Computed values

* Br6In2Zr (P4/mnc), hole-type charge carriers: r²SCAN with spin–orbit coupling Seebeck coefficient S at T = 600 K and doping concentration 1e+18 cm⁻³ 680 uV/K, Seebeck coefficient S at T = 600 K and doping concentration 1e+19 cm⁻³ 481 uV/K, Seebeck coefficient S at T = 600 K and doping concentration 1e+20 cm⁻³ 285 uV/K, Seebeck coefficient S at T = 600 K and doping concentration 1e+21 cm⁻³ 104 uV/K
* ordered Mg0.2Hg0.8Te (I-4m2), hole-type charge carriers: r²SCAN with spin–orbit coupling (remark: The undoped crystal's own electrons and holes change the coefficient by 10 μV/K or more up to 10¹⁹ per cm³ at 300 K, up to 10¹⁹ at 600 K and up to 10²⁰ at 900 K, and the second set's often at heavier doping and lower temperature too. Those values, of which some even have their sign reversed, hang on the gap, and on giving electrons and holes the same relaxation time. r2SCAN usually makes a gap too narrow. HSE06 gives these bands a gap of 0.22 eV) Seebeck coefficient S at T = 600 K and doping concentration 1e+18 cm⁻³ -62 uV/K, Seebeck coefficient S at T = 600 K and doping concentration 1e+19 cm⁻³ 65 uV/K, Seebeck coefficient S at T = 600 K and doping concentration 1e+20 cm⁻³ 156 uV/K, Seebeck coefficient S at T = 600 K and doping concentration 1e+21 cm⁻³ 56 uV/K
* sulvanite-type Cu3Te4V, hole-type charge carriers: HSE06 with spin–orbit coupling Seebeck coefficient S at T = 600 K and doping concentration 1e+18 cm⁻³ 553 uV/K, Seebeck coefficient S at T = 600 K and doping concentration 1e+19 cm⁻³ 357 uV/K, Seebeck coefficient S at T = 600 K and doping concentration 1e+20 cm⁻³ 180 uV/K, Seebeck coefficient S at T = 600 K and doping concentration 1e+21 cm⁻³ 68 uV/K
* AgBiCr4O14 (I4), hole-type charge carriers: HSE06 with spin–orbit coupling (remark: The holes are so heavy that they may hop rather than move in bands, which the calculation assumes) Seebeck coefficient S at T = 600 K and doping concentration 1e+18 cm⁻³ 784 uV/K, Seebeck coefficient S at T = 600 K and doping concentration 1e+19 cm⁻³ 586 uV/K, Seebeck coefficient S at T = 600 K and doping concentration 1e+20 cm⁻³ 387 uV/K, Seebeck coefficient S at T = 600 K and doping concentration 1e+21 cm⁻³ 183 uV/K